the gas-phase reaction Cu(hfac)(vtms) + H2 → CuH(vtms) + Hhfac, hfac: hexafluoroacetylacetonato, vtms: vinyltrimethylsilane by PBE0-D3(BJ)//ωB97M-V (remark: not checked against measurements; the saddle lies below the separated products; oxidative addition wasn't searched) => ΔH^‡ at 298 K for one step, referenced to isolated reactants 106.6 kJ/mol
addition reaction MoO2I2 + HCl → MoO(OH)ClI2 in the gas phase by PW6B95-D3(BJ)//ωB97X-D3(BJ) (remark: not checked against measurements; part of the path wasn't followed, so the barrier may be higher) => enthalpy barrier at 298 K with respect to the free reactants on the singlet potential energy surface 51.0 kJ/mol
the gas-phase reaction SnH3(NiPr2) → SnH2 + HNiPr2 by PBE0-D3(BJ) (remark: not checked against measurements) => ΔH‡_298K for a single step 170.2 kJ/mol, molar entropy of activation for one step at 298 K and 1 bar 0 J/(mol K)
the gas-phase reaction Ni(dmap)2 + NH3 → Ni(NH2)(dmap) + Hdmap, dmap: 1-dimethylamino-2-propoxo by CCSD(T)//ωB97M-V (remark: not checked against measurements; the saddle lies below the separated products; a ground state's spin is unsure; the products need a change of spin; the barrier from the reactants' complex may be much higher) => ΔH^‡ at 298 K for one step, referenced to isolated reactants 95.9 kJ/mol
the gas-phase reaction Ir(Me-amd)(chd) + NH3 → Ir(NH2)(chd) + HMe-amd, Me-amd: N,N'-dimethylacetamidinato, chd: 1,3-cyclohexadiene by r2SCAN-D4//PBE0-D3(BJ) (remark: not checked against measurements; the saddle lies below the separated products; the reactants first form a complex; the barrier from the reactants' complex may be much higher) => ΔH^‡ at 298 K for one step, referenced to isolated reactants -23.0 kJ/mol
the gas-phase reaction CH3C(O)OH + Si(NH2)4 → NH3 + Si(NH2)3(OC(O)(CH3)), second reactant: a molecular model of an amino group; surface modeled: silicon nitride by r2SCAN-D4//ωB97X-D3(BJ) (remark: not checked against measurements) => enthalpy barrier at 298 K with respect to the free reactants on the singlet potential energy surface -28.8 kJ/mol
gas-phase reaction Ta(OMe)5 + SiH4 → TaH(OMe)4 + SiH3(OMe) by r2SCAN-D4//PBE0-D3(BJ) (remark: not checked against measurements; the saddle lies below the separated products) => ΔH^‡ at 298 K for one step, referenced to isolated reactants 25.9 kJ/mol
gas-phase reaction SeMe2 + NH3 → SeMe(NH2) + CH4 by CCSD(T)//ωB97M-V (remark: not checked against measurements; the barrier from the reactants' complex may be much higher) => ΔH^‡ at 298 K for one step, referenced to isolated reactants 365.2 kJ/mol
gas-phase reaction ZnMe(OEt) → ZnHMe + MeCHO by r2SCAN-D4//PBE0-D3(BJ) (remark: not checked against measurements) => ΔH‡_298K for a single step 128.3 kJ/mol
gas-phase reaction Rh(acac)3 + H2 → RhH(acac)2 + Hacac, acac: acetylacetonato by ωB97M-V//PBE0-D3(BJ) (remark: not checked against measurements; oxidative addition wasn't searched) => ΔH^‡ at 298 K for one step, referenced to isolated reactants 157.9 kJ/mol, ΔG^‡ at 298 K, 1 bar for one step, referenced to isolated reactants 184 kJ/mol, ΔG^‡ at 500 K, 1 bar for one step, referenced to isolated reactants 203 kJ/mol, ΔG^‡ at 700 K, 1 bar for one step, referenced to isolated reactants 221 kJ/mol
gas-phase reaction SbH2Et → SbH + C2H6 by PBE0-D3(BJ) (remark: not checked against measurements; the products need a change of spin) => ΔH‡_298K for a single step 172.6 kJ/mol, molar entropy of activation for one step at 298 K and 1 bar 6 J/(mol K)
gas-phase reaction Pt(MeCp)Me3 + NH3 → Pt(MeCp)Me2(NH2) + CH4 by CCSD(T)//PBE0-D3(BJ) (remark: not checked against measurements; the barrier from the reactants' complex may be much higher) => ΔH^‡ at 298 K for one step, referenced to isolated reactants 202.2 kJ/mol
silyl-transfer reaction MoOCl4 + SiHCl3 → MoO(SiCl3)Cl3 + HCl in the gas phase by PW6B95-D3(BJ)//ωB97X-D3(BJ) (ωB97X-V for some structures) (remark: not checked against measurements) => enthalpy barrier at 298 K with respect to the free reactants on the singlet potential energy surface 128.6 kJ/mol
gas-phase reaction CoCp(CO) + Si(OH)(NH2)3 → CoH(OSi(NH2)3)Cp(CO), second reactant: a molecular model of a silanol on nitride; surface modeled: silicon nitride by PBE0-D3(BJ)//ωB97X-D3(BJ) (remark: not checked against measurements) => enthalpy barrier at 298 K with respect to the free reactants on the singlet potential energy surface 101.2 kJ/mol
gas-phase reaction SiCl3OCH(CH2N(CH3)2)(CH3) → CH3N(CH3)CH2C(CH3)O + SiHCl3 by r2SCAN-D4//PBE0-D3(BJ) (remark: the same calculation in ωB97M-V missed its lab check on main-group barriers) => activation enthalpy ΔH‡ at 298 K, one step 234.9 kJ/mol
gas-phase reaction GaMe2(vinyl) → GaHMe2 + C2H2 by r2SCAN-D4//PBE0-D3(BJ) (remark: not checked against measurements) => ΔH‡_298K for a single step 200.8 kJ/mol
SiBr4 + SiH2Cl2 → SiBr3Cl + SiH2BrCl (gas-phase ligand exchange) by CCSD(T)//ωB97X-D3(BJ) (remark: not checked against measurements; its basis overbinds saddles with such heavy atoms, so the barrier is probably too low) => enthalpy barrier at 298 K with respect to the free reactants on the singlet potential energy surface 191.3 kJ/mol
silyl-transfer reaction Zn(C2H5)2 + SiH2Cl2 → Zn(SiHCl2)(C2H5) + C2H6 in the gas phase by r2SCAN-D4//ωB97X-D3(BJ) (remark: not checked against measurements) => enthalpy barrier at 298 K with respect to the free reactants on the singlet potential energy surface 128.2 kJ/mol
gas-phase reaction Ti(OMe)3(OEt) → TiH(OMe)3 + MeCHO by ωB97M-V//PBE0-D3(BJ) (remark: not checked against measurements; the saddle lies below the separated products) => ΔH‡_298K for a single step 198.2 kJ/mol, one-step activation free energy at 298 K and 1 bar 203 kJ/mol, one-step activation free energy at 500 K and 1 bar 203 kJ/mol, one-step activation free energy at 700 K and 1 bar 202 kJ/mol
gas-phase reaction HfF4 + H2S → HfF3(SH) + HF by CCSD(T)//PBE0-D3(BJ) (remark: not checked against measurements; the saddle lies below the separated products; the barrier from the reactants' complex may be much higher) => ΔH^‡ at 298 K for one step, referenced to isolated reactants 58.1 kJ/mol
the gas-phase reaction Al(acac)Cl2 → Al(CH3)Cl2 + CH3C(O)CHCO, acac: acetylacetonate by r2SCAN-D4//PBE0-D3(BJ) (remark: the same calculation in ωB97M-V missed its lab check on main-group barriers; the saddle lies below the separated products; a bond opens before this saddle, over an unknown barrier) => activation enthalpy ΔH‡ at 298 K, one step 267.3 kJ/mol
the gas-phase reaction AlMe2(OtBu) → AlMe2(OH) + Me2C=CH2 by r2SCAN-D4//PBE0-D3(BJ) (remark: not checked against measurements) => ΔH‡_298K for a single step 231.7 kJ/mol
gas-phase reaction Mo(MeCp)(CO)(NO) + B(OH)(OSiH3)2 → MoH(OB(OSiH3)2)(MeCp)(CO)(NO), second reactant: a molecular model of boron's hydroxyl; surface modeled: silica by PW6B95-D3(BJ)//ωB97X-D3(BJ) (remark: not checked against measurements) => enthalpy barrier at 298 K with respect to the free reactants on the singlet potential energy surface -8.5 kJ/mol
gas-phase reaction MoOCl4 + SiH(OSiH3)3 → MoO(Si(OSiH3)3)Cl3 + HCl, second reactant: a molecular model of a hydride; surface modeled: silica by r2SCAN-D4//ωB97X-D3(BJ) (ωB97X-V for some structures) (remark: not checked against measurements) => enthalpy barrier at 298 K with respect to the free reactants on the singlet potential energy surface 95.8 kJ/mol